According to PBEsol, a neutral vacant iridium site (VIr) (13-fold site) in Ir6MnTi5 (Immm, No. 71) (supercell of 24 atoms) has a density of states within about 0.4 eV of the Fermi level of 0.658 states/eV per atom, a spin polarisation near the Fermi level of -8.02 %, a net spin moment of the cell of 2.224 μB and a largest spin moment on one atom of 1.861 μB.
According to PBEsol, In4S3Se3 (C2, No. 5) has an elastic Debye temperature of 220.8 K.
According to MACE-MPA-0 (machine-learned potential), Zn substituting for Pd in RhPd2Cu9 (P4/mmm) (1 in 8) has a substitution energy of 0.13 eV.
According to r²SCAN, a neutral Cr vacancy in CrRu2Co (P4/mmm) (32-atom cell) (remark: doubtful) has a mean outward shift of the defect site's first shell of neighbours of -0.031 Å and a largest shift of a host atom of 0.068 Å.
According to AM05, Au3BiInSb (P2_1/m, No. 11) (remark: doubtful: it includes the strain energy of another functional's geometry) has a formation energy of -0.01 eV/atom.
According to r²SCAN, Cu substituting for Mn in Na2MnTiS4 (P2/m) (1 in 4) has a lattice constant a of 6.444 Å, a lattice constant b of 3.572 Å, a lattice constant c of 6.857 Å, a mean distance from the doped site to its 6 nearest neighbours of 2.517 Å and a change in volume per atom of -0.464 %.
At the r²SCAN level, the (010) NbTaW6 surface (Imm2, No. 44) (film thickness 9.0 Å) shows a work function of 4.73 eV.
At the rev-vdW-DF2 level, WMo3S2Te6 (Imm2) shows a calculated widest gap near the Fermi level of 0.396 eV and a calculated gap between filled and empty levels of 0.396 eV.